{"compound": "amorphous In-Zn oxide (In:Zn = 2:1)", "system": "defect-free", "method": "r²SCAN with semicore states", "remark": "such values missed their lab check; a learned potential made the glass", "mean size of the quadrupole coupling C_Q of ⁶⁷Zn (highest of 8 quenched samples) [MHz]": 23.7, "scatter (1σ) of the mean size of the quadrupole coupling C_Q of ⁶⁷Zn (over 8 quenched samples) [MHz]": 1.3}